Simulation summary

Q: What does Boltzmann equation in r²SCAN+rVV10 give for CdInPS (R3m, No. 160) (temperature: 300, grain: 20)?
A: The Tr(κ_L)/3 at 300 K from DFT (r2SCAN) and the Boltzmann transport equation is 17.14 W/m·K, the lowest directional κ_L at 300 K (r2SCAN, phonon BTE) is 16.32 W/m·K, the ratio of maximum to minimum directional lattice thermal conductivity at 300 K from the Boltzmann transport equation with the r2SCAN functional is 1.08, the mean relative phonon linewidth at 300 K (BTE, r2SCAN) is 0.63 %, the r2SCAN BTE coherent share of κ_lat at 300 K is 0.29 % and the average κ_lat (r2SCAN+vdW, 300 K, grain size 20 nm) is 3.34 W/m·K.

Task: estimate the Boltzmann equation in r²SCAN result for AlCNSi (Pmn2_1, No. 31) (temperature: 300, grain: 20).
Answer: Tr(κ_L)/3 at 300 K from DFT (r2SCAN) and the Boltzmann transport equation 255.10 W/m·K, lowest directional κ_L at 300 K (r2SCAN, phonon BTE) 235.01 W/m·K, ratio of maximum to minimum directional lattice thermal conductivity at 300 K from the Boltzmann transport equation with the r2SCAN functional 1.25, mean relative phonon linewidth at 300 K (BTE, r2SCAN) 0.18 %, r2SCAN BTE coherent share of κ_lat at 300 K 0.05 % and direction-averaged κ_L (r2SCAN, 300 K, 20 nm grains) 27.5 W/m·K

Q: What does Boltzmann equation in r²SCAN+rVV10 give for S3Sn13Te10 (R3, No. 146) (temperature: 300)?
A: The Tr(κ_L)/3 at 300 K from DFT (r2SCAN) and the Boltzmann transport equation is 0.71 W/m·K, the lowest directional κ_L at 300 K (r2SCAN, phonon BTE) is 0.59 W/m·K, the ratio of maximum to minimum directional lattice thermal conductivity at 300 K from the Boltzmann transport equation with the r2SCAN functional is 1.31, the mean relative phonon linewidth at 300 K (BTE, r2SCAN) is 8.00 % and the r2SCAN BTE coherent share of κ_lat at 300 K is 51.69 %.

Task: estimate the Boltzmann equation in r²SCAN+rVV10 result for B2OS2 (P63/mmc) (temperature: 300).
Answer: Tr(κ_L)/3 at 300 K from DFT (r2SCAN) and the Boltzmann transport equation 51.68 W/m·K, r2SCAN+vdW average phonon linewidth-to-frequency ratio at 300 K 1.0 % and r2SCAN BTE coherent share of κ_lat at 300 K 0.00 %